With TASK, we obtain for NaNbTe2 (space group P-6m2) an electron effective mass of 0.62 m_e.